Calculated properties

r²SCAN+rVV10 gives a (001)-oriented SrRuO3/P4mm-BaTiO3/SrRuO3 heterostructure with SrO-terminated electrodes under short-circuit boundary conditions (17 cation planes thick, ending in TiO2, cubic perovskite SrRuO3 strained to fit the film, abrupt single-domain model, with Zr in place of all the outermost cations at its top interface, polarized toward the top interface, at the interface that the polarization points away from) (remark: not checked against measurements) an areal density of contacts between titanium in the film and oxygen in the electrode of 6.4 per nm², a shortest Ti(film)–O(electrode) distance of 2.01 angstrom, an average Ti–O contact length (Ti in the film, O in the electrode) of 2.01 angstrom, an areal density of contacts between oxygen in the film and strontium in the electrode of 25.4 per nm², a shortest O(film)–Sr(electrode) distance of 2.68 angstrom and an average O–Sr contact length (O in the film, Sr in the electrode) of 2.68 angstrom.